a free-standing (100) film of 6 cation layers cut from β (C2/m) Ga2O3 (indexed on a 12.2 × 3.0 × 5.8 Å cell, bare) was studied in one-shot HSE06 on r2SCAN+rVV10 orbitals and geometries (remark: not checked against measurements), where its E_surf (mean of both faces) equals 0.5 J/m² and its energy relative to the bulk β (C2/m) phase equals 98.9 meV per cation.
Within PBEsol (partly with r2SCAN force constants) + T-matrix and Boltzmann transport, Tl_Si in Si-I (q = -1, no scattering by free electrons or holes) (remark: the same calculation in r2SCAN missed its lab check on dopants that give free carriers) is found to have a n_defect for a 10% reduction in κL at 300 K of 1.3e+18 cm⁻³ and a n_defect for a 50% reduction in κL at 300 K of 5e+19 cm⁻³.